Crystal, Space group, Case, Functional, D(E) averaged from about 0.2 eV below to about 0.2 eV above E_F [states/eV per atom], Average electron speed at the Fermi level [10⁵ m/s], Energy difference ΔE with respect to the unstrained lattice [meV atom⁻¹], Half-trace of the in-plane stress tensor (compression negative) [GPa]
rock-salt YSe, Fm-3m, -2.4% biaxial strain in the (001) plane, LDA, 0.447, 8.998, 22.63, -7.165